Simulation summary

Calculations on Gd on La's site in orthorhombic LaInO3 (space group Pnma) (in the growth that favours it most) with r²SCAN with HSE06 band edges (remark: further charges may be stable) yield a formation energy with the Fermi level at midgap of 0.28 eV. With r²SCAN with HSE06 band edges, we obtain for a vacancy on the oxygen sublattice (V_O) in NbGaO4 (space group C2/m) (site 4i at 0.14 0 0.02, in the growth that favours it most) a formation energy with the Fermi level at midgap of -0.01 eV.